DFT results

vdW-DF-cx run on SnGeS4 (P-3m1) finished: calculated E_g (direct) = 1.017 eV